DFT results

rhombohedral TiNb2C2 (R-3m, no. 166); GGA-PBEsol; formation energy from the elements: -0.73 eV per atom
SrMoS4 (I41/a); r²SCAN; lowest optical phonon frequency at Γ (imaginary shown as negative): 28.83 cm-1
BaScO2F (P4/mmm); r²SCAN; atomic volume: 14.4 Å3/atom
MgY3N (Pm-3m), +3% biaxial strain in the (001) plane; GGA-PBEsol; energy relative to the unstrained structure: 15.93 meV/atom; average in-plane stress (tensile positive): 3.542 GPa
Ba2Cu2HfSe4S (Cm); GGA-PBEsol; atomic volume: 23.5 Å3/atom
orthorhombic HfNbCN (Pmma, no. 51); WC; D(E) averaged from about 0.2 eV below to about 0.2 eV above E_F: 0.312 states/eV per atom
Ag3TeF (R3); r²SCAN (remark: without LO-TO splitting); top zone-centre optical mode: 271 cm-1
tetragonal TaNbCu3Al3 (P4mm, no. 99); mBEEF; atomic volume: 14.4 Å3/atom
Na2Mg2PBi (P4mm); B3PW91; calculated band gap: 1.48 eV
monoclinic Ca4TaSbN6 (C2, no. 5); r²SCAN; calculated band gap: 1.72 eV
monoclinic BeCuGaSe3 (Cm, no. 8); SevenNet-0+D3(BJ) (machine-learned potential); atomic volume: 20.0 Å3/atom
monoclinic YSAt (P2_1/m, no. 11); GGA-PBEsol; electron effective mass m*: 1.04 m_0
Ta3Sb2 (R-3m); LDA; D(E) averaged from about 0.2 eV below to about 0.2 eV above E_F: 0.614 states/eV per atom
CoFCl (P21/m); rVV10; formation energy from the elements: -1.28 eV per atom
tetragonal LaNaOTe (P4/nmm, no. 129); HSE; electron effective mass m*: 1.59 m_0
CaZn2P2 (P-3m1); GGA-PBEsol; calculated band gap: 0.72 eV